| Crystal | Space group | Case | Method | Remark | Result |
|---|---|---|---|---|---|
| monoclinic HfO2 | P21/c | interstitial Fe, in its lowest form at each charge | HSE06 hybrid DFT | the supercell may bias an open shell's anisotropy; not checked against measurements | change in formation energy at a hydrostatic volume change of -1.5% (charge +1, Fermi level at the valence band top) 123 meV; change in formation energy at a hydrostatic volume change of +1.5% (charge +1, Fermi level at the valence band top) -134 meV; change in formation energy at -2% biaxial strain in the (001) plane (charge +1, Fermi level at the valence band top) 218 meV; change in formation energy at +2% biaxial strain in the (001) plane (charge +1, Fermi level at the valence band top) -228 meV; change in formation energy at -1% strain under uniaxial stress along [100] (charge +1, Fermi level at the valence band top) 29 meV; change in formation energy at +1% strain under uniaxial stress along [100] (charge +1, Fermi level at the valence band top) -33 meV |
| m-ZrO2 | - | substitutional N impurity at the O site adjacent to a substitutional Si impurity at the Zr site, in its lowest form at each charge | HSE06 hybrid DFT | not checked against measurements | change in formation energy at a hydrostatic volume change of -1.5% (charge +3, Fermi level at the valence band top) -47 meV; change in formation energy at a hydrostatic volume change of +1.5% (charge +3, Fermi level at the valence band top) -1 meV; change in formation energy at -2% biaxial strain in the (001) plane (charge +3, Fermi level at the valence band top) -166 meV; change in formation energy at +2% biaxial strain in the (001) plane (charge +3, Fermi level at the valence band top) -122 meV; change in formation energy at -1% strain under uniaxial stress along [100] (charge +3, Fermi level at the valence band top) 1 meV; change in formation energy at +1% strain under uniaxial stress along [100] (charge +3, Fermi level at the valence band top) -13 meV |